{"formula": "Mg₃Rh₄As", "sg": "I4/mmm", "xc": "r²SCAN", "plasma frequency [eV]": 4.14, "root mean square (RMS) electron velocity on the Fermi surface [×10⁵ m/s]": 6.74, "ρ0 × λ [×10⁻¹⁶ Ω m²]": 21.5, "min. plasma freq. [eV]": 3.89, "largest intraband plasma frequency [eV]": 4.26, "best-axis ρλ [×10⁻¹⁶ Ω m²]": 20.2}